DFT results

We ran rMS-RPBEl on RhPdIn2 (No. 123) and found that its near-Fermi-level density of states (DOS, window half-width ≈ 0.4 eV) is 0.430 states/eV per atom. We ran DFT (LDA) on Sb substituting for C (site 1 of 3) in Cu2C3S3 (P-1) (1 in 12) and found that its near-Fermi-level density of states (DOS, window half-width ≈ 0.4 eV) is 0.274 states/eV per atom. When a neutral interstitial C atom (C_i) in PtAu2 (No. 164) (supercell size: 27 atoms) is calculated with rMS-RPBEl, the near-Fermi-level density of states (DOS, window half-width ≈ 0.4 eV) is 0.427 states/eV per atom. When CeMo2CSi2 (P4/mmm) is calculated with DFT-HSE06, the near-Fermi-level density of states (DOS, window half-width ≈ 0.4 eV) is 0.585 states/eV per atom. We ran DFT-HSE06 on Pb on the As site (Pb_As) in Ba2As (No. 139) (1/10 substitution) and found that its near-Fermi-level density of states (DOS, window half-width ≈ 0.4 eV) is 0.385 states/eV per atom. We ran TASK on a neutral vacant Sr site (Va_Sr) in SrMg2Zn2In2 (No. 166) (supercell size: 49 atoms) and found that its near-Fermi-level density of states (DOS, window half-width ≈ 0.4 eV) is 0.221 states/eV per atom. When the (100) face of orthorhombic perovskite NaOsO3 (film thickness 10.7 Å) is calculated with r2SCAN+rVV10, the near-Fermi-level density of states (DOS, window half-width ≈ 0.4 eV) is 0.376 states/eV per atom. We ran DFT-r2SCAN on Ti5Si3 (No. 193) and found that its near-Fermi-level density of states (DOS, window half-width ≈ 0.4 eV) is 0.636 states/eV per atom.